Computed values

compound, space group, theory, magnetic moment per atom [μB per atom]
rhombohedral CrVO3, "R3c, #161", r2SCAN+U, 0.0
monoclinic TlCuRuCl6, "P2_1, #4", r2SCAN+rVV10, 0.2
KMnTiS3, P-1, r2SCAN meta-GGA, 0.0
orthorhombic Y2MnGe3, "Pmm2, #25", r2SCAN meta-GGA, 0.6
monoclinic PuBr2Cl5, "C2/m, #12", r2SCAN+rVV10, 0.0
NaCrV2O7, C2, r2SCAN+U, 0.0
tetragonal Sc9ZrAl2, "P4/mmm, #123", r2SCAN meta-GGA, 0.0
tetragonal VCr2Si, "P4_2/mmc, #131", r2SCAN meta-GGA, 0.0
orthorhombic CaBePu2N4, "Cmcm, #63", r2SCAN meta-GGA, 1.0
trigonal Sr2Ca4La, "P3m1, #156", r2SCAN meta-GGA, 0.0
Na3Mn2HfS6, C2/m, r2SCAN meta-GGA, 0.0
orthorhombic HfFe2SiC, "Cmcm, #63", r2SCAN meta-GGA, 0.0
triclinic Fe2RhIr6, "P-1, #2", r2SCAN meta-GGA, 0.0
Am2Bi, I4/mmm, r2SCAN+rVV10, 4.9
triclinic YMo2Fe5Co5, "P-1, #2", r2SCAN meta-GGA, 1.5
orthorhombic Y5Zn2Se2, "Cmce, #64", r2SCAN meta-GGA, 0.1
RbMnI3, P-1, r2SCAN+U+rVV10, 0.0
tetragonal LaCo2Ga2, "I4/mmm, #139", r2SCAN meta-GGA, 0.0
trigonal Ba3CaTc2O9, "P-3m1, #164", r2SCAN meta-GGA, 0.0
FeScO3, Pnma, r2SCAN+U, 0.0
tetragonal V5Ni4P4, "I4/m, #87", r2SCAN meta-GGA, 0.0
orthorhombic VMn2NiP2, "Pmc2_1, #26", r2SCAN meta-GGA, 0.0
monoclinic Hf4TiIn, "C2/m, #12", r2SCAN meta-GGA, 0.1
tetragonal Ni4IrPd3, "I4/mmm, #139", r2SCAN meta-GGA, 0.7